Computed values

Crystal, Space group, Functional, Result
AlFe2Mn2B4, Immm, DFT (r2SCAN), density 6.05 g/cm^3; decomposition energy ΔE_d (compound minus competing phases) 61 meV/atom; cohesive energy (E_coh) 5.23 eV/atom; Fermi-level density of states 0.37 per eV per atom
V5Mg7O12, Cm, r2SCAN+U, magnetic moment 0.00 Bohr magnetons per atom
Ta2Cd4O9, P-3c1, an optimally tuned hybrid with spin-orbit coupling, computed electronic band gap 4.39 eV
Mo2N3, P-62m, DFT (r2SCAN), magnetic moment 0.00 Bohr magnetons per atom